Calculated properties

1. ordered Hf0.5Ti0.5C (R-3m, no. 166): PW91 volume 11.5 A^3/atom